Simulation summary

Ca2Ta2O7 (space group Fd-3m), -4.5% uniaxial strain along [111]
functional: PET-OMat-S (machine-learned potential)
strain energy per atom: 22.48 meV atom⁻¹
uniaxial stress σ (positive in tension): -12.06 GPa

CuAu-ordered copper indium diselenide, +3% biaxial strain in the (001) plane, other dimensions held
functional: PBEsol
strain energy per atom: 16.63 meV atom⁻¹
direction-averaged in-plane stress σip (positive for tension): 3.550 GPa

CsAgAsCl6 (space group No. 5), -0.5% uniaxial strain along [001]
functional: PBEsol
strain energy per atom: 0.004 meV atom⁻¹
uniaxial stress σ (positive in tension): -0.044 GPa

Al3BP3As (space group No. 25), +1% biaxial strain in the (001) plane, other dimensions held
functional: PET-OMat-S (machine-learned potential)
strain energy per atom: 2.301 meV atom⁻¹
direction-averaged in-plane stress σip (positive for tension): 1.907 GPa

Sc3Pd2Ni (space group No. 123), -2% uniaxial strain along [110]
functional: r²SCAN+SOC
remark: doubtful
strain energy per atom: 2.334 meV atom⁻¹

ZnCd3SSe2Te (space group No. 8), +1% uniaxial strain along [010]
functional: Stillinger-Weber (force field)
strain energy per atom: 0.612 meV atom⁻¹
uniaxial stress σ (positive in tension): 0.716 GPa

delafossite LaCuO2 (space group No. 166), +2% uniaxial strain along [11-20]
functional: MS1
strain energy per atom: 2.574 meV atom⁻¹
uniaxial stress σ (positive in tension): 2.334 GPa

CZTSe (space group No. 121), +1% biaxial strain in the (110) plane
functional: LDA
strain energy per atom: 1.546 meV atom⁻¹
direction-averaged in-plane stress σip (positive for tension): 1.187 GPa